| Crystal | Symmetry | System | Theory | Result | expt. |
|---|---|---|---|---|---|
| Fe5V2 | P6/mmm, #191 | - | DFT-r2SCAN | volume 12.6 Å³ per atom | - |
| SrFeO4 (strontium ferrate(VI)) | I4_1/amd, #141 | - | r2SCANh | largest atomic moment 1.33 μB; magnetisation 0.00 T; lead of parallel spins over the best other order -11 meV per magnetic atom | - |
| PbBrF (lead bromofluoride) | C2/m, #12 | - | DFT-r2SCAN | computed band gap 3.60 eV | - |
| ZrV2H2 | I-4 | - | DFT-PBE | formation energy -0.28 eV per atom | - |
| MnGeO2 | C2/c | - | r2SCAN+U | formation energy -1.53 eV per atom | - |
| BaFeS2 | C2/c, #15 | - | r2SCAN+rVV10 | density 4.41 g/cm³; cohesive energy 4.84 eV/atom | - |
| Cu3LiO4 | Cmmm, #65 | double counting: following, kelvin: 600 | PBEsol+DMFT at 600 K, paramagnetic | paramagnet's gap by DMFT 0.0 eV; mass enhancement by DMFT 5.1; electronic heat capacity coefficient γ by DMFT, per formula unit 36.1 mJ/(mol K²); paramagnet's largest lasting local moment along one axis by DMFT 0.6 μB; largest instantaneous local moment along one axis by DMFT 0.93 μB | - |
| Br8N3P3 | P1, #1 | - | DFT-r2SCAN | formation energy -0.33 eV per atom | - |
| Ir2LuU | Fm-3m, #225 | - | DFT-r2SCAN | density 16.98 g/cm³; energy above competing phases 120 meV/atom; cohesive energy 6.74 eV/atom; states at Fermi level 0.68 per eV per atom | - |
| EuIr2GeAs | P4/nmm | - | DFT-r2SCAN | volume 18.5 Å³ per atom | - |
| YCdSbTe | P3m1 | - | DFT-HSE06 | computed least direct gap 1.35 eV; density 5.77 g/cm³ | - |
| B2Mn3Y | P6/mmm, #191 | - | DFT-PBE | density 6.42 g/cm³; energy above competing phases 70 meV/atom; cohesive energy 5.04 eV/atom; states at Fermi level 0.67 per eV per atom | - |
| LaOBr | P4/nmm | - | vdW-DF3-opt2 | formation energy -3.15 eV per atom | - |
| KNaNb2O6 (sodium potassium niobate) | Pm, #6 | - | DFT-r2SCAN | density 4.49 g/cm³; energy above competing phases 12 meV/atom; cohesive energy 5.93 eV/atom | K0.5Na0.5NbO3 (alloy, monoclinic perovskite): density = 4.54 g/cm³ (ceramic, X-ray density, X-ray diffraction) |
| SrMnO3 (strontium manganese trioxide) | Pm-3m, #221 | start: r²SCAN | spin-polarised G₀W₀@r2SCAN (with PBE+U's spin-orbit coupling added) | band gap by G0W0 from r2SCAN with spin-orbit coupling 2.14 eV; splitting of the conduction edge between the spins by G0W0 from r2SCAN with spin-orbit coupling 0.00 eV; margin from the conduction edge up to the lowest empty d level by G0W0 from r2SCAN with spin-orbit coupling 0.00 eV | - |
| Mg2Rh2Zn3Pb | P63/mmc | - | DFT-r2SCAN | computed band gap 0.00 eV | - |